Calculated properties

Q: What does r2SCAN meta-GGA give for In4AlAsSb4 in R3m (remark: without LO-TO splitting)?
A: The ω_max(Γ) is 313 cm-1.